First-principles data

## 4H-SiC (P63mc) at a substitutional Se doping level of 7.6×10²⁰/cm³ (1.56% of C lattice sites), neutral dopants in a periodic supercell, hexagonal site with 4 Si neighbours, lattice fixed at the undoped host's r2SCAN values, site symmetry m, without spin-orbit coupling
LAK on r2SCAN geometries results
remark: not checked against measurements; another form is close in energy, and other methods may prefer it
calculated mean energy of the in-gap impurity band above the valence band maximum: 2.20 eV
calculated onset of the in-gap impurity band (VBM set to zero): 1.90 eV
calculated E_max(in-gap impurity band) − Ev: 2.33 eV
filling fraction of the dopant-induced band in the gap: 100 %
Se contribution to the impurity band in the band gap: 3 %
weight of the in-gap impurity band on the neighbors of Se: 25 %

## bare MgO (100) substrate, surface Mg atom (bonded to 5 O; 2.2 Å below the adsorbate-free surface's top heavy atom) beside reacted NF3 (split into FN (on Mg and O) and 2 × F (on Mg)), surface concentration Γ = 0.71 nm⁻²
HSE06 ΔSCF on r2SCAN+rVV10 geometries results
remark: its lab check passed, but had no case like this; its calibration, in a metal, may not carry over; other products may be lower
Mg 2p3/2 core ionization energy (relative to the vacuum level of the surface with no adsorbate, calibrated using one experimental peak): 53.67 eV